1. amorphous Ga-Zn oxide (Ga:Zn = 5:1), O vacancy holding one H (charge 0; as H on metal; the missing O was bonded to 2 Ga and 2 Zn; nearest metals Zn at 1.8 Å, Ga at 1.9 Å, Zn at 2.2 Å, Ga at 2.3 Å and Ga at 3.2 Å): HSE06 on r²SCAN geometries (remark: not checked against measurements; a learned potential made the glass; this form is never the stable one in HSE06) rms EPR linewidth ΔB_rms (whole pattern, In, Ga and H hyperfine structure) 67.1 mT, overall ESR hyperfine broadening from In, Ga and H nuclei (standard deviation σ, single dominant nucleus excluded) 17.9 mT, spin PR (fraction of the ~170-atom supercell) 0.039
2. a 4-atom Pt cluster on Mo(110), unreacted with the surface: PBEsol (remark: the same calculation in r2SCAN+rVV10 missed its lab check) energy of the heaped or upright form less the flat-lying form 2.19 eV
3. Ti(0001) + 3.4 F nm⁻² (terrace), etch step *TiF2 + *F → TiF3(g) (the Ti is an adatom, and takes F from the terrace), 1.19 nm² cell: r²SCAN+rVV10 (remark: r2SCAN+rVV10's magnetism here may be an artefact; the saddle may be that of another motion) ZPVE correction to the reaction barrier -0.03 eV
4. monoclinic hafnia, interstitial F next to interstitial H, net spin 0 μB at charge 0 and 1 μB at charge -1: HISS (remark: one charge is never the lowest (negative U); such values missed their lab check) Franck–Condon shift dFC in charge state 0, from the geometry of charge state -1 1.10 eV, mean number of phonons emitted (Huang–Rhys factor) on relaxing in charge state 0 from the charge -1 geometry 28, effective phonon energy ħΩ in charge state 0, along the 0/-1 configuration coordinate 33 meV, effective phonon energy ħΩ in charge state -1, along the 0/-1 configuration coordinate 29 meV
5. wurtzite gallium(III) nitride in P6₃mc, substitutional Al on the Ga site next to a N interstitial, charge -1, C1 symmetry, local vibrational mode: the highest of 8: r2SCAN harmonic frequency 1071 cm⁻¹, localised-mode wavenumber in the harmonic approximation for ¹⁵N rather than ¹⁴N on the defect's N site 1047 cm⁻¹, harmonic vibrational wavenumber after ¹⁴N → ¹⁵N isotopic substitution of one N atom 1.49 Å from the defect's N 1062 cm⁻¹
6. clean GaSb(110) surface, reaction Zn (adatom) + Ga (top layer) → Zn (top layer) + Ga (adatom) (an adatom's exchange into the top layer), 1.58 nm² cell: HSE06-D3(BJ)//r²SCAN+rVV10 (remark: not checked against measurements) reaction energy (negative = exothermic) 0.11 eV
7. Sc at the Σ11 [11̄0] symmetric tilt grain boundary with (113) boundary plane in fcc Ir, substituting for Ir, 2.72 solute atoms per nm²: LAK + Landauer transport (remark: the same calculation in r2SCAN missed its lab check on pure metals' clean boundaries; may not be converged) segregation-induced change in GB specific resistance 0.267 fΩ m², resistance-area product 0.566 fΩ m², average reflection probability R 53.2 %, Landauer conductance per unit area 0.9397 ×10¹⁵ S/m²
8. polycrystalline C11b MoSi2 interconnect line with no liner, trench twice as deep as wide, 295 K, diffuse walls, grains as long as the conductor is wide: r²SCAN + a Boltzmann-Landauer line model (remark: not checked against measurements; some of the line model's inputs missed their lab checks; the grain boundaries' resistance may depend on the cell; the grain boundaries' resistance may not be converged) resistivity added by grain-boundary scattering (10 nm wide trench) 305 μΩ cm, resistivity added by grain-boundary scattering (20 nm wide trench) 152 μΩ cm